* Al6P2Sb3As in Cm: PET-OMAD-S (machine-learned potential) E_f -0.28 eV per atom
* W2Mo2Se7Te in P3m1, neutral vacant Mo site (next to 6 Se), 36-atom cell, chemical potentials of the pure elements: PBE+D3(BJ) defect formation energy 5.41 eV